Calculated properties

Within r2SCAN+rVV10//rev-vdW-DF2, the reaction Ru(C2H5)Cp(CO)2* → Ru(C2H5)Cp(CO)* + CO* on Ru(0001) (remark: the same calculation in rev-vdW-DF2 missed its lab check) is found to have a forward barrier Ea,fwd, referenced to the adsorbed reactant of 0.14 eV and an ETS − E(gas-phase reactant) of -3.17 eV. Within RPBE//rev-vdW-DF2, the reaction Rh(acac)(CO)2* → Rh(CO)2* + acac* on Rh(111) precovered with 23.5 B per nm² (1.57 nm² cell, acac: acetylacetonate) (remark: the surface itself rearranges; the layer has a lower arrangement that the search missed; the saddle has no imaginary mode on a rigid slab; the search may have missed a lower arrangement of the layer) is found to have a forward barrier Ea,fwd, referenced to the adsorbed reactant of 1.88 eV. BN* + * → B* + N* on Al-terminated Al3Ti(110), with * a surface site was studied in r2SCAN+rVV10//rev-vdW-DF2 (remark: the same calculation in rev-vdW-DF2 missed its lab check), where its forward barrier Ea,fwd, referenced to the adsorbed reactant equals 1.20 eV. the dissociation of adsorbed NH2 into adsorbed NH and H on Ir(211) was studied in optB88-vdW//rev-vdW-DF2 (remark: the same calculation in rev-vdW-DF2 missed its lab check), where its forward barrier Ea,fwd, referenced to the adsorbed reactant equals 1.44 eV. Within r2SCAN+rVV10//rev-vdW-DF2, the reaction Ti(N(CH3)2)4* → Ti(N(CH3)2)3* + N(CH3)2* on Si-terminated C54-TiSi2(111) precovered with 8.8 Cl per nm² (1.82 nm² cell) (remark: the same calculation in rev-vdW-DF2 missed its lab check on clean surfaces' barriers; the surface itself rearranges; an adsorbed state may be short-lived; only a state on top of the layer, and a chemisorbed one may have been missed; the layer rearranges into a higher form than its reference, and a lower one may exist; may include a further rebuilding of the surface; only an estimate, as no saddle converged) is found to have a forward barrier Ea,fwd, referenced to the adsorbed reactant of 0.21 eV. Within RPBE//rev-vdW-DF2, the step Ir(CH3C(O)CHC(CH2)O)* → Ir* + CH3C(O)CHC(CH2)O* on the Al/Ir-terminated IrAl(110) surface (remark: an earlier saddle may be higher; the saddle is mainly another motion than the bond's breaking) is found to have a forward barrier Ea,fwd, referenced to the adsorbed reactant of 0.99 eV. *SiHF3 → *SiF3 + *H on the Ni/Si-terminated NiSi(111) facet was studied in optB88-vdW//rev-vdW-DF2 (remark: the same calculation in rev-vdW-DF2 missed its lab check), where its forward barrier Ea,fwd, referenced to the adsorbed reactant equals 0.44 eV and its ETS − E(gas-phase reactant) equals 0.13 eV. the surface reaction CH2NH_ads → CH2_ads + NH_ads over Mo(321) was studied in optB88-vdW//rev-vdW-DF2 (remark: the same calculation in rev-vdW-DF2 missed its lab check), where its forward barrier Ea,fwd, referenced to the adsorbed reactant equals 0.66 eV and its ETS − E(gas-phase reactant) equals -1.92 eV.